ZrRh₃Al₂ (P4/mmm) by DFT-r2SCAN => field gradient Vzz (Zr) -7.02 ×10²¹ V/m², field gradient's asymmetry (Zr) 0.00, quadrupole coupling size (Zr) 29.9 MHz, highest NQR line (Zr) 8.96 MHz, field gradient Vzz (Al) -0.32 ×10²¹ V/m², field gradient's asymmetry (Al) 0.00